NbVO$_5$ (Cm), at 8 GPa by DFT (PBEsol) => average electron effective mass 1.04 m0
BaCaHf2O6 (P4/mmm), at 10 GPa by rSCAN => average electron effective mass 0.48 m0
ordered In$_{0.6}$Ga$_{0.4}$P (R3m) by DFT (PBEsol) => average electron effective mass 0.07 m0
Ca$_2$ZnN$_2$ (I4/mmm), +1.6% biaxial strain in the (001) plane by GLLB-SC (remark: doubtful) => average electron effective mass 0.45 m0